First-principles data

VN (P-6m2), dissolved Ru, rich limits set by the pure elements or spontaneous vacancies, ignoring other compounds; r²SCAN (remark: this method missed its lab check); equilibrium activation energy for diffusion by the V vacancy mechanism, relative to its most stable site (V-rich limit) 6.96 eV; equilibrium Ea for V-vacancy-assisted diffusion from the ground-state site, N-rich 4.25 eV